Simulation summary

compound, case, functional, remark, result
reaction Ru(C2H5)Cp(CO)2* + O* → Ru(CH3CH)Cp(CO)2* + OH* on Ru(0001) precovered with 7.5 O per nm², 1.59 nm² cell, harmonic transition-state theory on RPBE//rev-vdW-DF2, "an adsorbed state may be short-lived; may be too fast, as any rise to the separated fragments isn't counted", "log10(kf/s⁻¹) at 200 °C, per site at unit coverages -6.7; log10(kf/s⁻¹) at 300 °C, per site at unit coverages -3.4; log10(kf/s⁻¹) at 400 °C, per site at unit coverages -1.1"
reaction of adsorbed CoH with adsorbed H to give adsorbed Co and adsorbed H2 on the Co/Si-terminated (110) surface of CoSi2, -, harmonic transition-state theory on RPBE//rev-vdW-DF2, "only an estimate, as no saddle converged", "log10(kf/s⁻¹) at 200 °C, per site at unit coverages 9.7; log10(kf/s⁻¹) at 300 °C, per site at unit coverages 10.3; log10(kf/s⁻¹) at 400 °C, per site at unit coverages 10.8; base-10 logarithm of the per-site reverse rate constant in s⁻¹ at 300 °C and unit coverages 9.8"
reaction TiCpCl3* → TiCl3* + (Cp)* on Al-terminated γ-TiAl(110) precovered with 19.0 Ti per nm², 1.37 nm² cell, harmonic transition-state theory on optB88-vdW//rev-vdW-DF2, "the same calculation in rev-vdW-DF2 missed its lab check on clean surfaces' barriers; the surface itself rearranges; the layer rearranges into a lower form than its reference; an adsorbed state may be short-lived; it may split as it lands; the barrier may be far too high, as the path may not begin at the reactant's lowest pose; the path may rise further; only an estimate, as no saddle converged; may be too fast, as any rise to the separated fragments isn't counted", log10(kf/s⁻¹) at 200 °C 4.6; log10(kf/s⁻¹) at 300 °C 6.0; log10(kf/s⁻¹) at 400 °C 7.0
the reaction Ru(dmbd)(CO)2* → Ru(dmbd)(CO)* + CO* on Al/Ru-terminated RuAl(110), "dmbd: 2,3-dimethylbutadiene", harmonic transition-state theory on RPBE//rev-vdW-DF2, -, log10(kf/s⁻¹) at 200 °C 11.5; log10(kf/s⁻¹) at 300 °C 11.8; log10(kf/s⁻¹) at 400 °C 12.1; base-10 logarithm of the per-site reverse rate constant in s⁻¹ at 300 °C and unit coverages 4.9
the reaction Ir(CH2CHCHCH2)(Cp)* → Ir(Cp)* + CH2CHCHCH2* on Ir(111) precovered with 7.4 O per nm², 1.61 nm² cell, harmonic transition-state theory on r2SCAN+rVV10//rev-vdW-DF2, "the same calculation in rev-vdW-DF2 missed its lab check on clean surfaces' barriers; DFT didn't follow the whole path; may be too fast, as any rise to the separated fragments isn't counted", "log10(kf/s⁻¹) at 200 °C 1.8; log10(kf/s⁻¹) at 300 °C 3.9; log10(kf/s⁻¹) at 400 °C 5.3; log10 of the reactive sticking probability at 300 °C, assuming no blocking by the layer -1.5"
"loss of one H atom from adsorbed (CH3)3CNH2 to the Mo(110) surface, leaving CH3C(CH2)(CH3)NH2* and H*, at a fluorine precoverage of 10.7 atoms per nm²", 1.12 nm² cell, harmonic transition-state theory on optB88-vdW//rev-vdW-DF2, "the same calculation in rev-vdW-DF2 missed its lab check on clean surfaces' barriers; the layer rearranges into a higher form than its reference, and a lower one may exist; the layer has a lower arrangement that the search missed; may be too fast, as any rise to the separated fragments isn't counted", log10(kf/s⁻¹) at 200 °C 2.2; log10(kf/s⁻¹) at 300 °C 3.9; log10(kf/s⁻¹) at 400 °C 5.1
dissociation of Al(acac)(CH3)* into Al(CH3)* and acac* (acac = acetylacetonate) at Rh(100), acac: acetylacetonate, harmonic transition-state theory on r2SCAN+rVV10//rev-vdW-DF2, the same calculation in rev-vdW-DF2 missed its lab check on barriers, log10(kf/s⁻¹) at 200 °C 0.5; log10(kf/s⁻¹) at 300 °C 2.8; log10(kf/s⁻¹) at 400 °C 4.4; base-10 logarithm of the per-site reverse rate constant in s⁻¹ at 300 °C and unit coverages 7.1
"Cu(P(CH3)3)(ads) → Cu(ads) + P(CH3)3(ads) on η2-CuAl(001) (mixed Al/Cu termination, cell axes ordered b < c < a)", -, harmonic transition-state theory on RPBE//rev-vdW-DF2, -, log10(kf/s⁻¹) at 200 °C 2.1; log10(kf/s⁻¹) at 300 °C 3.9; log10(kf/s⁻¹) at 400 °C 5.2; base-10 logarithm of the per-site reverse rate constant in s⁻¹ at 300 °C and unit coverages 7.6
reaction cyclo[C(CH3)CH2CH2CHCH]* → MeCpH* + H* on Hf/N-terminated HfN(100), MeCpH: 1-methylcyclopentadiene, harmonic transition-state theory on optB88-vdW//rev-vdW-DF2, the same calculation in rev-vdW-DF2 missed its lab check on barriers, log10(kf/s⁻¹) at 200 °C 2.4; log10(kf/s⁻¹) at 300 °C 4.4; log10(kf/s⁻¹) at 400 °C 5.8; base-10 logarithm of the per-site reverse rate constant in s⁻¹ at 300 °C and unit coverages 2.4
reaction Pt(CH3)2(CO)2* → Pt(CH3)(CO)2* + CH3* on Si-terminated PtSi(011) (axes b < a < c) precovered with 3.8 N(CH3)2 per nm², 1.58 nm² cell, harmonic transition-state theory on RPBE//rev-vdW-DF2, "may be too fast, as any rise to the separated fragments isn't counted; the reactant is unbound in this method, so this means little", log10(kf/s⁻¹) at 200 °C 8.1; log10(kf/s⁻¹) at 300 °C 9.0; log10(kf/s⁻¹) at 400 °C 9.6
elementary step Pt(CH3)* + * → Pt(CH2)* + H* on Pt(111), -, harmonic transition-state theory on r2SCAN+rVV10//rev-vdW-DF2, "the same calculation in rev-vdW-DF2 missed its lab check on barriers; the barrier may be too low, as DFT didn't follow the whole path", log10(kf/s⁻¹) at 200 °C 4.8; log10(kf/s⁻¹) at 300 °C 6.0; log10(kf/s⁻¹) at 400 °C 7.0; base-10 logarithm of the per-site reverse rate constant in s⁻¹ at 300 °C and unit coverages 5.4
formation of iPr-amd* and SiH3* from SiH3N(C(CH3)(NCH(CH3)2))(CH(CH3)2)* on the NiSi2(111) surface terminated by Si atoms, "iPr-amd: N,N'-diisopropylacetamidinate", harmonic transition-state theory on r2SCAN+rVV10//rev-vdW-DF2, "the same calculation in rev-vdW-DF2 missed its lab check on barriers; a lower, chelated state may have been missed", log10(kf/s⁻¹) at 200 °C 8.3; log10(kf/s⁻¹) at 300 °C 8.8; log10(kf/s⁻¹) at 400 °C 9.1
the reaction SiBrI2* → SiBrI* + I* on Si-terminated HfSi(210) (axes b < c < a), -, harmonic transition-state theory on optB88-vdW//rev-vdW-DF2, the same calculation in rev-vdW-DF2 missed its lab check on barriers, log10(kf/s⁻¹) at 200 °C 12.0; log10(kf/s⁻¹) at 300 °C 12.1; log10(kf/s⁻¹) at 400 °C 12.2; base-10 logarithm of the per-site reverse rate constant in s⁻¹ at 300 °C and unit coverages 8.8
the reaction SiI2CH2CHCH2* → CH2CHCH2* + SiI2* on Ni/Si-terminated NiSi(010) (axes b < a < c), -, harmonic transition-state theory on rev-vdW-DF2, this method missed its lab check on barriers; further bonds break past the saddle, log10(kf/s⁻¹) at 200 °C -0.9; log10(kf/s⁻¹) at 300 °C 1.7; log10(kf/s⁻¹) at 400 °C 3.6; base-10 logarithm of the per-site reverse rate constant in s⁻¹ at 300 °C and unit coverages 1.0
"Cl abstraction from adsorbed AlCpCl2, giving adsorbed AlCpCl and adsorbed Cl, on Al/Co-terminated CoAl(110)", -, harmonic transition-state theory on optB88-vdW//rev-vdW-DF2, "the same calculation in rev-vdW-DF2 missed its lab check on barriers; an adsorbate's ring lies on the surface, and has nearly left its metal", log10(kf/s⁻¹) at 200 °C 11.5; log10(kf/s⁻¹) at 300 °C 11.7; log10(kf/s⁻¹) at 400 °C 11.8; base-10 logarithm of the per-site reverse rate constant in s⁻¹ at 300 °C and unit coverages 10.7
the reaction Al(acac)I* → AlI* + acac* on Al-terminated NiAl(100), acac: acetylacetonate, harmonic transition-state theory on RPBE//rev-vdW-DF2, -, log10(kf/s⁻¹) at 200 °C 6.5; log10(kf/s⁻¹) at 300 °C 7.8; log10(kf/s⁻¹) at 400 °C 8.7; base-10 logarithm of the per-site reverse rate constant in s⁻¹ at 300 °C and unit coverages 4.9
surface reaction HBr(a) → Br(a) + H(a) over Si-terminated Mo3Si(110) precovered by Br at 7.4 per nm², 1.35 nm² cell, harmonic transition-state theory on RPBE//rev-vdW-DF2, "the layer rearranges into a higher form than its reference, and a lower one may exist", "log10(kf/s⁻¹) at 200 °C -3.2; log10(kf/s⁻¹) at 300 °C -0.5; log10(kf/s⁻¹) at 400 °C 1.4; base-10 logarithm of the per-site reverse rate constant in s⁻¹ at 300 °C and unit coverages 5.0; log10 of the reactive sticking probability at 300 °C, assuming no blocking by the layer -15.8"
Al(CH3)ClI(ads) → AlClI(ads) + CH3(ads) on Al/Cu-terminated θ CuAl2(101), -, harmonic transition-state theory on optB88-vdW//rev-vdW-DF2, the same calculation in rev-vdW-DF2 missed its lab check on barriers, log10(kf/s⁻¹) at 200 °C 6.4; log10(kf/s⁻¹) at 300 °C 7.4; log10(kf/s⁻¹) at 400 °C 8.1; base-10 logarithm of the per-site reverse rate constant in s⁻¹ at 300 °C and unit coverages 9.0; log10 of the reaction probability per incident gas molecule at 300 °C 0.0
reaction NiCp(NO)* → Ni(NO)* + (Cp)* on Ni-terminated δ-Ni2Si(100) (axes b < a < c) precovered with 7.6 H per nm², 1.05 nm² cell, harmonic transition-state theory on rev-vdW-DF2, "this method missed its lab check on clean surfaces' barriers; the layer rearranges into a higher form than its reference, and a lower one may exist; the barrier may be too high, as the path starts above the reactants' lowest state; may be too fast, as any rise to the separated fragments isn't counted", log10(kf/s⁻¹) at 200 °C -3.0; log10(kf/s⁻¹) at 300 °C -0.3; log10(kf/s⁻¹) at 400 °C 1.7
surface dissociation step Ti(CH3)Cl3* + * → Ti(CH2)Cl3* + H* on Si/Ti-terminated Ti5Si3(0001), -, harmonic transition-state theory on rev-vdW-DF2, this method missed its lab check on barriers; the program warned about an electronic state; it probably has a faster way to split, log10(kf/s⁻¹) at 200 °C 9.8; log10(kf/s⁻¹) at 300 °C 10.2; log10(kf/s⁻¹) at 400 °C 10.5; base-10 logarithm of the per-site reverse rate constant in s⁻¹ at 300 °C and unit coverages -1.5; log10 of the reaction probability per incident gas molecule at 300 °C 0.0